Computed values

hydroxylated monoclinic HfO2(001) (7.6 bridging OH per nm²) with adsorbed C2H6, not dissociated, surface concentration 0.95E14 cm-2; r2SCAN+rVV10; Bader charge on the adsorbate (net, positive for electron loss): 0.00 e; shift in the local vacuum level above the surface upon adsorption: -0.13 eV
CH adsorbed on the Si-terminated Mo3Si(110) surface pre-covered by 11.8 N nm⁻², surface cell area 1.35 nm²; rev-vdW-DF2 (remark: the surface itself rearranges; the layer rearranges into a higher form than its reference, and a lower one may exist; the layer has a lower arrangement that the search missed; may include a further rebuilding of the surface); Bader charge on the adsorbate (net): -1.75 e; change in surface work function after adsorption: 0.10 eV; highest harmonic wavenumber of the adsorbate: 3015 cm^-1
adsorbed BH3 on Mo(110) with preadsorbed I at 6.2 atoms/nm², surface cell area 1.12 nm²; rev-vdW-DF2; Bader charge on the adsorbate (net): -0.68 e; change in surface work function after adsorption: 0.04 eV; highest harmonic wavenumber of the adsorbate: 2502 cm^-1
EtOH adsorbed on GaAs(100)-(2×2), ending in As-S pairs, not dissociated, surface concentration 0.78E14 cm-2; r2SCAN+rVV10; Bader charge on the adsorbate (net, positive for electron loss): -0.01 e; shift in the local vacuum level above the surface upon adsorption: -0.36 eV
N(CH3)2 on θ-CuAl2(101), Al/Cu termination; rev-vdW-DF2; Bader charge on the adsorbate (net): -0.71 e; ΔWF on adsorption, 1.41 nm² per adsorbate: -0.34 eV; highest harmonic wavenumber of the adsorbate: 2978 cm^-1
Ru(MeCp)2 adsorbed on Ru(0001) precovered with 7.5 CO per nm², surface cell area 1.59 nm²; rev-vdW-DF2; Bader charge on the adsorbate (net): 0.40 e; change in surface work function after adsorption: -1.37 eV; highest harmonic wavenumber of the adsorbate: 3148 cm^-1
Rh(EtCp)(chd) adsorbed on Rh(211) precovered with 7.9 NH per nm², 1.78 nm² cell, chd: 1,3-cyclohexadiene; rev-vdW-DF2; Bader charge on the adsorbate (net): -0.04 e; change in surface work function after adsorption: 0.15 eV; highest harmonic wavenumber of the adsorbate: 3144 cm^-1
adsorbed SiI2CH3 on Si–Ti-terminated C54-TiSi2(131) (lattice constants ordered a < b < c); rev-vdW-DF2 (remark: some starts fell apart, so it may be short-lived); Bader charge on the adsorbate (net): -0.69 e; ΔWF on adsorption, 1.11 nm² per adsorbate: 0.05 eV; highest harmonic wavenumber of the adsorbate: 3041 cm^-1
CF2 adsorbate on Ge(111) with a complete Ge–H termination layer, not dissociated, surface concentration 0.80E14 cm-2; r2SCAN+rVV10 (remark: at best metastable, as a reacted form is lower in r2SCAN+rVV10); Bader charge on the adsorbate (net, positive for electron loss): -0.21 e; shift in the local vacuum level above the surface upon adsorption: 0.31 eV
cyclo[C(CF3)CHC(CF3)OSiO] adsorbed on Ir(111); rev-vdW-DF2; Bader charge on the adsorbate (net): 0.42 e; ΔWF on adsorption, 1.61 nm² per adsorbate: 0.13 eV; highest harmonic wavenumber of the adsorbate: 3113 cm^-1
SiH3 adsorbed on Si-terminated tetragonal WSi2(112) precovered with 9.6 CO per nm², 1.24 nm² cell; rev-vdW-DF2 (remark: the surface itself rearranges; the layer rearranges into a lower form than its reference; an adsorbed state may be short-lived; the layer has a lower arrangement that the search missed; the search may have missed a lower arrangement of the layer; may include a further rebuilding of the surface; the layer is metastable); Bader charge on the adsorbate (net): 0.28 e; change in surface work function after adsorption: -0.24 eV; highest harmonic wavenumber of the adsorbate: 2199 cm^-1
hydroxylated monoclinic ZrO2(001) (7.5 bridging OH per nm²) with adsorbed BCl3, not dissociated, surface concentration 0.93E14 cm-2; r2SCAN+rVV10; Bader charge on the adsorbate (net, positive for electron loss): 0.06 e; shift in the local vacuum level above the surface upon adsorption: 0.72 eV